Within r2SCAN+rVV10 on rev-vdW-DF2 geometries, an ordered monolayer of the amine C6H7N (R-NH2 → RNH2*, R = phenyl) on bare (100) surface of TiN (4.48 molecules per nm², 2 per cell) (remark: this kind of calculation missed its lab check; such changes were mostly too negative) is found to have a work function shift ΔΦ on coating of -0.91 eV.
Within DD-r2SCAN, a C-on-O substitution (C_O) in β-gallium sesquioxide (on the O site with 3 Ga neighbours at a mean 1.91 Å, net spin 1 μB at charge +3 and 0 μB at charge +2, in a metastable form at charge +3) (remark: it has rearranged away from the named sites; one charge is never the lowest (negative U); such values missed their lab check) is found to have an E(q = +3, Req of q = +2) − E(q = +3, Req of q = +3) of 1.42 eV, a HR factor, q = +3, starting at the q = +2 geometry of 39, an energy of the effective phonon mode at charge +3, 1D configuration coordinate for the +3/+2 transition of 32 meV, an E(q = +2, Req of q = +3) − E(q = +2, Req of q = +2) of 1.59 eV, a HR factor, q = +2, starting at the q = +3 geometry of 37 and an energy of the effective phonon mode at charge +2, 1D configuration coordinate for the +3/+2 transition of 39 meV.